With PBEsol, we obtain for a S_C center (site 1 of 3) in Zr3C2N (P-31m) (1/12 substitution) a density of states N(E) averaged over approximately EF ± 0.4 eV of 0.345 states/eV per atom.
Calculations on a Cu_Ni center in Hf2PtNiGe2 (P-4m2) (1/4 substitution) with PBE yield a cell parameter a of 4.254 Å, a c-axis length of 6.117 Å, a mean distance between the dopant and its 8 nearest neighbours of 2.606 Å and a per-atom volume change ΔV/V0 of 0.469 %.
Calculations on a neutral Vac_P center in CaGa2P2 (P63/mmc) (30-site supercell) with PBE yield an average outward displacement of the defect's nearest neighbors of -0.244 Å and a largest displacement magnitude among host-lattice atoms of 0.244 Å.
With PBEsol, we obtain for Hf2CSi(100) surface (Pmn21) (6.4 Å thick film) a ⟨dNN⟩ of 2.232 Å, a separation of the film's two opposite outermost atomic planes of 5.730 Å and a minimum distance between any two atoms of 2.063 Å.
Calculations on the (100) surface of TiVO4 (I-4m2) (3.8 Å film) with PBE yield a surface formation energy of 0.40 J/m².
Calculations on the (111) surface of diamond cubic Si (Fd-3m) (15.7 Å film, hydrogen-capped) with revPBE (remark: doubtful: it includes the strain energy of another functional's geometry) yield an E_surf with the bulk solid and H2 molecules as reference states of 0.124 J/m².
With PBE, we obtain for a neutral H_i center in tetragonal LaC2 (24-site supercell) a density of states N(E) averaged over approximately EF ± 0.4 eV of 0.325 states/eV per atom.
Calculations on an In_Ge center (site 1 of 2) in Ge2SiN4 (Cc) (1/8 substitution) with PBEsol yield a net spin magnetic moment per cell of 0.999 Bohr magnetons and a largest single-site spin moment (m_max) of 0.116 Bohr magnetons.
Calculations on SiO2 (C2) with HSE06 yield a computed widest gap in the density of states around EF of 7.465 eV and a computed electronic gap between occupied and empty levels of 7.465 eV. In experiments on SiO2 (amorphous, fused silica), the band gap is 8.7 eV.
With PBE+D3(BJ), we obtain for a 2D slab of NbWS3Se (C2/m) (1 layer thick) a formation enthalpy of -0.84 eV per atom.
With revPBE, we obtain for the (11-20) surface of Al2PSb (P3m1) (8.2 Å film) a valence band maximum below the vacuum level of 5.04 eV.
Calculations on MnCoSi(100) surface (Pnma) (11.2 Å thick film) with PBEsol yield a total magnetic moment per atom of 1.24 μB/atom.
Calculations on a Pd_Ni center in CoNiAl2 (P2/m) (1/8 substitution) with PBEsol yield a density of states N(E) averaged over approximately EF ± 0.4 eV of 0.727 states/eV per atom, an electron spin polarization in an energy window around EF of -28.42 %, a net spin magnetic moment per cell of 5.39 Bohr magnetons and a largest single-site spin moment (m_max) of 0.623 Bohr magnetons.
With PBE+D3(BJ), we obtain for a neutral Ti_Sn center in TiSnS3Se (P3m1) (+1.6% biaxial (0001) strain, 24-atom supercell, elemental reference states) a formation energy E_f of -2.02 eV.
With PBE, we obtain for the (001) surface of Ta3Ge2Si4 (C2) (13.3 Å film) a work function Φ of 4.30 eV.
With PBEsol, we obtain for the (001) surface of FeB-type TiSi (Pnma) (12.5 Å film) a density of states N(E) averaged over approximately EF ± 0.2 eV of 0.805 states/eV per atom.
Calculations on rhombohedral Bi(0001) surface (R-3m) (11.6 Å thick film) with PBE+D3(BJ) (remark: doubtful: it includes the strain energy of another functional's geometry) yield a surface formation energy of 0.43 J/m². Experimentally, Bi (phase not stated) has a mean surface energy of 0.55 J/m² (523 K).
Calculations on InSb-I(110) surface (14.1 Å thick film) with HSE03 yield a valence band maximum below the vacuum level of 4.79 eV. Experiment gives it an ionisation energy of 4.77 eV (single crystal, (110) face, photoelectric threshold).
Calculations on ordered Ga0.5Al0.5As0.5Sb0.5 (P3m1) with SevenNet-0 (machine-learned potential) yield a formation enthalpy of -0.26 eV per atom.
With LDA, we obtain for a (110) slab of Sn (~12 Å thick) a work function Φ of 4.61 eV.
With PET-OMat-S (machine-learned potential), we obtain for Hg substituting for Al (site 1 of 2) in InGaAl2Sb4 (Pm) (1 in 8) a substitutional energy of 0.66 eV.
With PBEsol, we obtain for Sc3TiN4 (Pm-3m) (remark: doubtful: it includes the strain energy of another functional's geometry) a ScN–TiN mixing energy (Fm-3m endmembers as reference) of 12.16 meV per atom.
Calculations on a neutral O vacancy (next to 2 Sc) in Ba2ScTaO6 (P4/mmm) (30-atom cell, from the pure elements) with PBE yield a formation energy E_f of 5.38 eV.
With rigid-ion Morse (force field), we obtain for 2H-ScCuO2(11-20) surface (P63/mmc) (4.8 Å thick film) a surface formation energy of 1.21 J/m².
Calculations on NiCu2(110) surface (Fm-3m) (7.5 Å thick film) with r2SCAN+rVV10 yield a work function Φ of 4.84 eV.
Calculations on Al2InGa3P6 (Cm) with PBE (remark: doubtful) yield an average electron effective mass of 0.24 m0.
Calculations on a Si_Al center in InAlS3 (R-3) (1/6 substitution) with PBEsol yield a computed widest gap in the density of states around EF of 0.955 eV and a computed electronic gap between occupied and empty levels of 0.000 eV.
With PBEsol, we obtain for the (110) surface of zinc-blende AlAs (F-43m) (4.0 Å film) a valence band maximum below the vacuum level of 5.66 eV. In experiments on AlAs (F-43m), the ionisation energy is 6 eV.
Calculations on the (100) surface of HfTiGeSi3 (C2) (6.4 Å film) with PBEsol yield a density of states N(E) averaged over approximately EF ± 0.2 eV of 0.575 states/eV per atom.
With LDA, we obtain for B2 HfRu(110) surface (6.8 Å thick film) (remark: doubtful: it includes the strain energy of another functional's geometry) a surface formation energy of 2.69 J/m².
With PBE+D3(BJ), we obtain for beta-InGaO3(001) surface (11.8 Å thick film) a valence band maximum below the vacuum level of 6.53 eV.
Calculations on the (110) surface of chalcopyrite MgSiN2 (I-42d) (4.9 Å film) with PW91 (remark: doubtful: it includes the strain energy of another functional's geometry) yield a surface formation energy of 2.02 J/m².